Computed values

1. a-SiO2/a-InGaZnO4 stack, O atom (bonded to 1 Si at 1.65 Å and 2 In at 2.15 to 2.18 Å; 3.9 Å from the defect's centre; 1.5 Å into the amorphous SiO2 from the interface) at an O vacancy with added H (charge +3; 1.8 Å into the amorphous InGaZnO4 from the interface) in a stack: HSE06 ΔSCF (remark: atoms' shifts narrowly missed their lab check; one small model of the interface; includes a wider rearrangement of the stack; atoms move off their sites; the passivant doesn't stay bonded at the defect; a lower structure may be missing) O 1s CLS vs. the same atom with the defect absent 1.19 eV
2. bare monoclinic-phase HfO2 (-111) substrate, F atom (bonded to Cl) of intact adsorbed ClF3, adsorbed at a surface density of 0.76 × 10¹⁴ per cm²: r2SCAN on r2SCAN+rVV10 geometries (remark: at best metastable, as a reacted form is lower) ground-state Bader charge of F -0.44 e
3. cubic ordered In0.25Al0.75P (P-43m), sulfur atom occupying a phosphorus lattice site, ordered alloy, chemical potentials referenced to the elemental phases: r2SCAN with HSE06 band edges (remark: not checked against measurements) E_form (E_F at midgap) -0.60 eV, thermodynamically stable charge state at E_F = E_VBM + E_g/2 1 e
4. amorphous Ga-Zn mixed oxide with a molar Ga-to-Zn ratio of 1:2, O atom (bonded to 1 Ga and 3 Zn; to 1 Ga and 2 Zn without the defect; 2.79 Å from the defect) at interstitial H (charge -1; as a hydroxyl; nearest metals Zn at 2.2 Å, Zn at 2.4 Å, Zn at 2.5 Å, Zn at 2.6 Å and Zn at 2.7 Å): r2SCAN meta-GGA (remark: not checked against measurements; a learned potential made the glass; metals trap two of the electrons, and in HSE06 such forms are almost never as stable as charge +1; includes a lasting rearrangement of the glass; without the cell's charged background, about 0.2 eV higher per unit of positive charge; with the core hole its sign may differ) O 1s BE shift (initial state only) vs. mean O BE of the defect-free film 0.12 eV, initial-state O 1s core-level shift (CLS) from the same atom's binding energy in the pristine structure -0.08 eV
5. HfZrO4 (Pc), W on Hf's site, polar orthorhombic phase, Hf and Zr in alternate (001) planes, charge +1, spin 1/2, about C1 symmetry, nucleus: Zr with 7 O at 2.02 to 2.27 Å, 3.42 Å from the atom with the most spin: r2SCAN on HSE06 geometries (remark: hardly checked against measurements for such a metal; the isotropic part is numerically unsure by about 3 MHz; the isotropic part lacks core polarization; in a test radical the isotropic part was over 25% off the all-electron value) isotropic component of the ⁹¹Zr hyperfine tensor -5.55 MHz
6. a-HfO2/a-InGa3Zn2O8 stack, Hf atom (bonded to 5 O at 1.94 to 2.41 Å and 1 F at 1.99 Å; bonded to the added F; 0.6 Å into the amorphous HfO2 from the interface) at an O vacancy with added F (charge +1; 1.1 Å into the amorphous InGa3Zn2O8 from the interface) in a stack: HSE06 ΔSCF (remark: atoms' shifts narrowly missed their lab check; one small model of the interface; includes a wider rearrangement of the stack; the frozen core made Hf's shifts 21% too large in test molecules) Hf 4f BE shift (reference: mean peak position inside the amorphous HfO2, defect absent) 0.34 eV
7. Ti vacancy in a stack of amorphous ZrO2 between TiN(001) electrodes with 5.2 more O per nm², outermost electrode layer at interface 1, site coordinated by 5 N + 1 O, 8.6×10¹³ cm⁻²: DFT (PBEsol) (remark: one site in one model; includes another atom's leaving its site; includes a wider rearrangement of the stack; not checked against measurements) formation energy (E_F = electrode Fermi level, μ_Ti from hcp Ti) 5.16 eV
8. amorphous Ga-Zn mixed oxide with a molar Ga-to-Zn ratio of 2:1, O atom (neighbours Ga at 1.83 Å (which has 3 O), Ga at 1.84 Å (4 O), Zn at 2.05 Å (4 O); 2.84 Å from the defect) at interstitial H (charge -1; as H on metal; nearest metals Ga at 1.6 Å, Zn at 2.1 Å, Zn at 2.8 Å, Ga at 2.9 Å and Zn at 3.5 Å): r2SCAN meta-GGA (remark: such values missed their lab check; a learned potential made the glass; usually not the lowest form at this charge; includes a lasting rearrangement of the glass; the sign means little, as η is near 1) ¹⁷O QCC (C_Q) 4.97 MHz, asymmetry parameter of the nuclear quadrupole interaction 0.93